Formula  Symmetry  Theory  Energy of mixing from InGa5As6 and InAl5As6 in the P3m1 structure [meV/atom]
InAl3Ga2As6  P3m1, No. 156  GFN1-xTB (tight binding)  -42.17